Calculated properties

HSE06 predicts that C on N's site next to C on N's site in BN (F-43m) (charge -1, spin 1/2, about C2v symmetry, nucleus: B with 1 C at 1.56 Å and 3 N at 1.57 to 1.58 Å, 1.56 Å from the atom with the most spin, mean of 4 alike) (remark: in a test radical the isotropic part was over 25% off the all-electron value) has a boron-11 hyperfine tensor eigenvalue closest to zero of -7.69 MHz, an intermediate-magnitude principal value of A(¹¹B) of -10.4 MHz, a ¹¹B hyperfine tensor eigenvalue of largest magnitude of -11.5 MHz and a core contribution to A_iso(¹¹B) of 0.98 MHz.